Simulation summary

crystal  space group  system  functional  remark  result
CuTaSi  Pnma, No. 62  -  DFT-r2SCAN  -  density 10.96 g/cm³; energy above competing phases 15 meV/atom; cohesive energy 5.93 eV/atom; states at Fermi level 0.09 per eV per atom
Cu4AgBe3  P4/mmm  -  DFT-r2SCAN  -  bulk modulus 146 GPa
(100) NiFe3 surface  P4/mmm, No. 123  -  DFT-r2SCAN  -  surface energy 2.37 J/m2
Hg2GeTe4  I-42m, No. 121  -  r²SCAN+rVV10  -  volume 34.0 Å³/atom
Zr5Ti2N6H2  R-3m  -  DFT-r2SCAN  -  density 6.56 g/cm³; energy above competing phases 39 meV/atom; cohesive energy 6.39 eV/atom; states at Fermi level 0.34 per eV per atom
SnZr3O8  Pc, No. 7  -  DFT-HSE06  -  computed least direct gap 5.14 eV; density 6.14 g/cm³; energy above competing phases 32 meV/atom
PtPo7O16  C2  -  DFT-PBEsol  -  magnetic moment 0.00 μB/atom
Al2BeSiN4  I-4, No. 82  -  DFT-r2SCAN  -  magnetic moment 0.00 μB/atom
CdSc3C  Pm-3m, No. 221  -  DFT-r2SCAN  the magnetic order is undecided  magnetic moment 0.16 μB/atom
NdBiBr  P4/nmm  -  r²SCAN+rVV10  -  volume 30.7 Å³/atom
Cs2Si2Te2S3  C2/c, No. 15  temperature: 300  Boltzmann equation in PET-MAD, on a structure that the potential relaxed and DFT didn't  -  share of the lattice thermal conductivity that is tunnelling between modes at 300 K by the Boltzmann equation in a learned potential 45.94 %; share of the heat-carrying phonons' scattering that is by four-phonon collisions at 300 K by the Boltzmann equation in a learned potential 12.2 %; free path beyond which half of the heat is carried at 300 K by the Boltzmann equation in a learned potential 9.9 nm; lattice thermal conductivity along a at 300 K by the Boltzmann equation in a learned potential 0.25 W/(m K); lattice thermal conductivity along b at 300 K by the Boltzmann equation in a learned potential 0.21 W/(m K); lattice thermal conductivity along c at 300 K by the Boltzmann equation in a learned potential 0.22 W/(m K)
Sb4SeS5  Pmn21  -  r²SCAN+rVV10  -  bulk modulus 29 GPa
CuNa2Sb  Cmcm, No. 63  -  r²SCAN+rVV10  -  bulk modulus 29 GPa
Sn27O52  P2/m, No. 10  -  DFT-r2SCAN  -  density 6.47 g/cm³; energy above competing phases 22 meV/atom; cohesive energy 4.81 eV/atom
Cu3Ge (copper germanide)  Fm-3m, No. 225  -  DFT-r2SCAN  -  density 8.78 g/cm³; energy above competing phases 66 meV/atom; cohesive energy 3.82 eV/atom; states at Fermi level 0.22 per eV per atom
MoIn6O12  R-3, No. 148  -  DFT-r2SCAN  -  formation energy -1.88 eV/atom
VAcO4  Pnma, No. 62  -  DFT-HSE06  -  computed least direct gap 5.40 eV
BSO4F  P3  -  DFT-r2SCAN  -  magnetic moment 0.00 μB/atom
IrNb6Li  Pm-3, No. 200  -  DFT-r2SCAN  -  magnetic moment 0.00 μB/atom
Mo3VO11F  P1, No. 1  -  r²SCAN+U  -  computed least direct gap 1.97 eV
BiSbPo  P3m1, No. 156  -  r²SCAN+rVV10  -  volume 34.6 Å³/atom
CrFeB4  Pmmn  (001) surface  DFT-r2SCAN  -  surface energy 2.75 J/m2
AlCu7  Fm-3m, No. 225  -  phonons alone in r²SCAN, at 300 K  -  mean free path of electrons at 300 K in r2SCAN, with any correction for spin-orbit coupling 24.3 nm; phonon-limited resistivity at 300 K 3.53 μΩ cm
AlZnOsTa  F-43m, No. 216  -  DFT-HSE06  -  formation energy -0.38 eV/atom